Simulation summary

With Stillinger-Weber (force field), we obtain for Zn5SeTe4 in Cm ([001] axis strained uniaxially by +1%) an energy relative to the unstrained structure of 0.644 meV/atom and a uniaxial stress (tension positive) of 0.748 GPa. Calculations on tetragonal ZrO2 with WC yield a conduction-band effective mass of 0.76 m_0. Calculations on WPt2Se3Te3 in Cm (pressurized to 4 GPa) with HISS yield a theoretical band-gap energy of 0.00 eV. Calculations on SrCaAu2F8 in I422 with GGA-PBEsol (remark: doubtful: a missing or small moment may come from starting with too little spin, or none) yield a density of electronic states g(E) within roughly 0.4 eV on either side of the Fermi level of 0.434 states/eV per atom. Calculations on Cu2InAlSSe3 in P1 with optB86b-vdW+U yield a conduction-band effective mass of 0.13 m_0. Calculations on Fe2PdB2 in P4/mbm with r²SCAN (remark: doubtful) yield a cell volume per atom of 9.7 Å³ per atom. With GGA-PBEsol, we obtain for Cd2Pb2SSe3 in P3m1 a formation energy from the elements of -0.42 eV per atom. With r²SCAN, we obtain for BaSrCo4O8 in P-31m (remark: not the ground state) a formation energy from the elements of -1.76 eV per atom.